Computed values

1. TiMoNi4 intermetallic [No. 12], (110) facet, 10.1 Å thin film: DFT-PBEsol average nearest-neighbor distance 2.450 Å, extent of the slab's atomic coordinates along the surface normal 8.884 Å, smallest interatomic separation 2.374 Å
2. rammelsbergite (NiAs2) [Pnnm], (100) surface, 9.5 Å film: DFT-PBEsol average nearest-neighbor distance 2.280 Å, extent of the slab's atomic coordinates along the surface normal 8.857 Å, smallest interatomic separation 2.239 Å
3. Pb5SeTe4 [No. 139], (110) facet, 9.6 Å thin film: DFT-PBEsol average nearest-neighbor distance 3.091 Å, extent of the slab's atomic coordinates along the surface normal 6.413 Å, smallest interatomic separation 2.906 Å
4. lithium chloride, thin (10-10)-oriented layer, t ≈ 14 Å, outermost Cl atoms replaced with F: DFT-PBE average nearest-neighbor distance 2.184 Å, height difference Δz between the highest and lowest atoms 9.977 Å, distance from a substituent to the closest unsubstituted atom of the slab 1.774 Å